First-principles data

## orthorhombic AuCuSi [Fmmm, orthorhombic]
r2SCAN meta-GGA results
mean net atomic charge of Cu from Bader analysis: 0.01 e
mean net atomic charge of Au from Bader analysis: -0.51 e
mean net atomic charge of Si from Bader analysis: 0.50 e

## Cs2BaTa6O3Br15 [P-31c]
r2SCAN+rVV10 results
mean net atomic charge of Cs from Bader analysis: 0.86 e
mean net atomic charge of Ba from Bader analysis: 1.65 e
mean net atomic charge of Ta from Bader analysis: 1.57 e
mean net atomic charge of O from Bader analysis: -1.19 e
mean net atomic charge of Br from Bader analysis: -0.61 e

## rhombohedral PtPd3Rb2O6 [R-3m, rhombohedral]
r2SCAN meta-GGA results
mean net atomic charge of Rb from Bader analysis: 0.87 e
mean net atomic charge of Pd from Bader analysis: 0.82 e
mean net atomic charge of Pt from Bader analysis: 1.52 e
mean net atomic charge of O from Bader analysis: -0.95 e

## monoclinic InBe2RbCl6 [C2/c, monoclinic]
r2SCAN+rVV10 results
mean net atomic charge of Rb from Bader analysis: 0.87 e
mean net atomic charge of Be from Bader analysis: 1.72 e
mean net atomic charge of In from Bader analysis: 0.84 e
mean net atomic charge of Cl from Bader analysis: -0.86 e